Compound & Symmetry & System & Functional & Result \\
\hline
Ca$_5$SrSe$_6$ & #12 & 300 K & r2SCAN+rVV10 & lattice thermal conductivity 9.1 W/(m K); isotopically pure lattice thermal conductivity 9.6 W/(m K); lattice thermal conductivity in 100 nm grains 5.4 W/(m K); lattice thermal diffusivity 6.1 mm²/s; isochoric heat capacity 1.49 MJ/(m³ K); heat capacity weighted anharmonic linewidth percent of frequency 0.82 \\
ordered Mg$_{0.5}$Cd$_{0.25}$Zn$_{0.25}$O & #121 & 600 K & r2SCAN & lattice thermal conductivity (a) 12 W/(m K); lattice thermal conductivity (b) 12 W/(m K); lattice thermal conductivity (c) 6.3 W/(m K) \\